{"formula": "PdTlKCl3Br", "sg": "Pm, No. 6", "xc": "vdW-DF3-opt2", "electron effective mass [m_e]": 0.77}
{"formula": "ScLu2Li3S6", "sg": "P-31m, No. 162", "xc": "TASK", "electron effective mass [m_e]": 0.73}